Computed values

Compound	Symmetry	System	Functional	Remark	Result
RbTe	Pbam	Ca substituting for Rb, 1 in 16	hybrid DFT (HSE06)	doubtful: the cells may be in different spin or electronic states, so their differences needn't come from the stated change	calculated widest gap near the Fermi level 0.803 eV
Ba₆SSe₃Te₂	C2/m, monoclinic	-	hybrid DFT (HSE06)	-	calculated widest gap near the Fermi level 2.493 eV; calculated gap between filled and empty levels 2.493 eV
Fe₂Co₃Pt	P4/mmm, tetragonal	neutral Pt vacancy (VPt), 24-atom supercell, elemental reference states	PET-OMat-S (machine-learned potential)	-	formation energy 1.6 eV
Sb₂SnSe₅	P1, triclinic	neutral Se-on-Sb antisite defect (SeSb) (site 1 of 2), 32-atom supercell, elemental reference states	DFT (r2SCAN)	doubtful: it includes the strain energy of another functional's geometry	formation energy 1.3 eV
Ti6CN2O3	C2/m	(100) surface, 6.4 Å film	hybrid DFT (HSE06)	-	calculated band gap 0.0 eV
Ta₄V₄Fe₃Co	P4/nbm, tetragonal	-	MACE-MPA-0 (machine-learned potential)	-	formation energy -0.1 eV per atom
Sr₂ZrPbO₆	R3, rhombohedral	-	SevenNet-l3i5 (machine-learned potential)	-	elastic constant C44 49.75 GPa; highest zone-centre vibration of the computed cell 695.1 cm⁻¹; Poisson's ratio (Hill average) 0.299; longitudinal speed of sound in a polycrystal 5.444 km/s; transverse speed of sound in a polycrystal 2.915 km/s; elastic Debye temperature 394.1 K
Pt₂Ni₃ (110)	I4/mmm, tetragonal	3.8 Å slab	hybrid DFT (HSE06)	doubtful: the cells may be in different spin or electronic states, so their differences needn't come from the stated change	work function 5.0 eV